First-principles data

formula	space group	method	surface energy weighted by Wulff facet area fractions [J/m2]	area fraction of the dominant facet family in the Wulff shape [%]	flatness of the Wulff polyhedron	crystal elongation from the Wulff construction	equilibrium morphology sphericity	formation energy at a particle size of 5 nm [eV/atom]
LaAl2Ge2	P-3m1	r2SCAN meta-GGA	0.78	44	1.036	1	0.92	-0.407